Simulation summary

Compound	Space group	System	Functional	Isotropic ¹⁴N hyperfine coupling a [MHz]	Axial ¹⁴N hyperfine coupling b (A∥ = a + 2b) [MHz]	Quadrupole coupling eQVzz/h of ¹⁴N [MHz]	Net spin on the atom (in its Voronoi cell) [electrons]
wurtzite AlN	P63mc	Au on Al's site, charge -1, spin 1/2, about C3v symmetry, nucleus: N with 4 Al at 1.88 to 1.91 Å, 4.78 Å from the atom with the most spin, mean of 3 alike	DD-PBE0 on HSE06 geometries	2.38	0.81	-0.14	0.014